Sc2Cu2Zn (P4/mbm), substitutional In impurity at the Zn site, substituted fraction x = 1/6 by r²SCAN -> a 7.074 angstrom, lattice constant c 3.409 angstrom, average distance from the dopant site to its 14 nearest neighbors 3.107 angstrom, atomic volume change ΔΩ/Ω_0 1.161 %
Pd6SiSb2 (P-62m) by r²SCAN -> a 6.908 angstrom, lattice constant c 3.590 angstrom, D_calc 10.19 g/cm^3, mean nearest-neighbour (NN) spacing 2.550 angstrom, shortest interatomic distance 2.463 angstrom
TiMoGe4 (C2/m), substitutional Sc impurity at the Ti site, substituted fraction x = 1/6 by r²SCAN -> a 9.022 angstrom, lattice parameter b 3.321 angstrom, lattice constant c 6.756 angstrom, average distance from the dopant site to its 10 nearest neighbors 2.811 angstrom, atomic volume change ΔΩ/Ω_0 1.277 %
AgCuNiSn (Ama2), substitutional Au impurity at the Cu site, substituted fraction x = 1/8 by r²SCAN -> a 4.363 angstrom, lattice parameter b 8.926 angstrom, lattice constant c 6.286 angstrom, average distance from the dopant site to its 11 nearest neighbors 2.813 angstrom, atomic volume change ΔΩ/Ω_0 1.657 %
CuZn3InS5 (P1) by r²SCAN -> a 6.321 angstrom, lattice parameter b 6.657 angstrom, lattice constant c 10.17 angstrom
Pb2CoTeO6 (C2/m), substitutional Ga impurity at the Co site, substituted fraction x = 1/4 by r²SCAN -> a 9.778 angstrom, lattice parameter b 5.661 angstrom, lattice constant c 5.721 angstrom, average distance from the dopant site to its 6 nearest neighbors 2.029 angstrom, atomic volume change ΔΩ/Ω_0 -0.012 %
AuCu (Pmma) by r²SCAN -> a 4.524 angstrom, lattice parameter b 2.798 angstrom, lattice constant c 4.595 angstrom
Ta2IrB2 (P4/mbm) by r²SCAN -> a 5.729 angstrom, lattice constant c 3.648 angstrom
MgZn2S3 (Cmc21) by HSE -> a 11.70 angstrom, lattice parameter b 6.755 angstrom, lattice constant c 6.339 angstrom, D_calc 3.331 g/cm^3, mean nearest-neighbour (NN) spacing 2.368 angstrom, shortest interatomic distance 2.351 angstrom
YSc2In3N6 (P4/mmm), substitutional La impurity at the Y site, substituted fraction x = 1/4 by r²SCAN -> a 3.328 angstrom, lattice constant c 13.88 angstrom, average distance from the dopant site to its 6 nearest neighbors 2.425 angstrom, atomic volume change ΔΩ/Ω_0 1.618 %
Mn3SnGe2 (P6/mmm), substitutional Al impurity at the Sn site, substituted fraction x = 1/6 by r²SCAN -> a 5.261 angstrom, lattice constant c 4.017 angstrom, average distance from the dopant site to its 6 nearest neighbors 2.591 angstrom, atomic volume change ΔΩ/Ω_0 -0.634 %
Zr2MoCu, slab model of the (110) surface, film thickness ~7 Å by GGA-PBEsol -> a 4.725 angstrom, lattice parameter b 6.239 angstrom, mean nearest-neighbour (NN) spacing 2.756 angstrom, out-of-plane distance between the outermost atoms 4.685 angstrom
Sc4RuPd3 (P4/mmm) by r²SCAN -> a 3.237 angstrom, lattice constant c 13.31 angstrom
PdAg (P-6m2) by r²SCAN -> a 2.819 angstrom, lattice constant c 4.645 angstrom
Au2AgAlTe4 (I-42m), substitutional Mn impurity at the Au site, substituted fraction x = 1/8 by r²SCAN -> a 6.236 angstrom, lattice constant c 12.51 angstrom, average distance from the dopant site to its 4 nearest neighbors 2.711 angstrom, atomic volume change ΔΩ/Ω_0 0.271 %
PdCuSn4 (Fmmm) by r²SCAN -> a 9.355 angstrom, lattice parameter b 9.355 angstrom, lattice constant c 11.67 angstrom
RuRh7Pt4 (P-3m1) by r²SCAN -> a 2.721 angstrom, lattice constant c 26.67 angstrom
AuAl (Cmcm) by r²SCAN -> a 3.202 angstrom, lattice parameter b 10.36 angstrom, lattice constant c 4.071 angstrom
Y8CuAs3Te4 (R-3m), substitutional P impurity at the Te site (site 1 of 2), substituted fraction x = 1/8 by r²SCAN -> a 8.396 angstrom, lattice constant c 20.80 angstrom, average distance from the dopant site to its 6 nearest neighbors 2.876 angstrom, atomic volume change ΔΩ/Ω_0 -1.727 %
CaMg5Al2 (C2/m) by GGA-PBEsol (remark: doubtful: a reported test of magnetic order or of stability may not show what is said of it) -> a 9.666 angstrom, lattice parameter b 11.36 angstrom, lattice constant c 3.566 angstrom
AlB2P3 (P3m1), substitutional Se impurity at the P site (site 4 of 6), substituted fraction x = 1/18 by r²SCAN -> a 3.380 angstrom, lattice constant c 17.48 angstrom, average distance from the dopant site to its nearest neighbor 2.138 angstrom, atomic volume change ΔΩ/Ω_0 0.252 %
Ga5Al3P8 (Cm), substitutional N impurity at the P site (site 4 of 8), substituted fraction x = 1/16 by r²SCAN -> a 24.96 angstrom, lattice parameter b 3.826 angstrom, lattice constant c 6.618 angstrom, average distance from the dopant site to its 4 nearest neighbors 2.061 angstrom, atomic volume change ΔΩ/Ω_0 -3.432 %
Mg3CrPt12 (P4/mmm), Ca substituting for Mg (site 1 of 2), 1 in 6 by r²SCAN -> a 3.938 angstrom, lattice constant c 15.76 angstrom, average distance from the dopant site to its 12 nearest neighbors 2.837 angstrom, atomic volume change ΔΩ/Ω_0 1.418 %
ZrSeTe (P21/m) by r2SCAN+D3(BJ) -> a 6.590 angstrom, lattice parameter b 3.891 angstrom, lattice constant c 6.734 angstrom, cell angle beta (conventional cell) 91.76 deg
CrFeNi6 (P4/mmm) by r²SCAN -> a 3.528 angstrom, lattice constant c 7.059 angstrom
CrNbCN (R3m), substitutional Mo impurity at the Nb site, substituted fraction x = 1/7 by r²SCAN (remark: doubtful) -> a 3.081 angstrom, lattice constant c 14.61 angstrom, average distance from the dopant site to its 6 nearest neighbors 2.184 angstrom, atomic volume change ΔΩ/Ω_0 -0.624 %
Hf2MnFeIr2Al2 (P-4m2), In substituting for Ir (site 1 of 2), 1 in 8 by GGA-PBEsol -> a 4.353 angstrom, lattice constant c 6.197 angstrom, average distance from the dopant site to its 8 nearest neighbors 2.764 angstrom, atomic volume change ΔΩ/Ω_0 1.635 %
B11 TiAg (P4/nmm), Ni substituting for Ag, 12.5% Ni by r²SCAN -> a 2.882 angstrom, lattice constant c 8.083 angstrom, average distance from the dopant site to its 12 nearest neighbors 2.881 angstrom, atomic volume change ΔΩ/Ω_0 -2.021 %
Ta4PtNi, (101) film, about 8 Å thick by GGA-PBEsol -> a 6.251 angstrom, lattice parameter b 8.005 angstrom, mean nearest-neighbour (NN) spacing 2.540 angstrom, out-of-plane distance between the outermost atoms 6.289 angstrom
Fe6NiGaN2 (Fm-3m) by r²SCAN -> a 7.563 angstrom
ZnO (Pbca) by r²SCAN -> a 5.454 angstrom, lattice parameter b 6.427 angstrom, lattice constant c 5.640 angstrom
Ti8CN4 (R-3m) by r²SCAN -> a 5.982 angstrom, lattice constant c 14.67 angstrom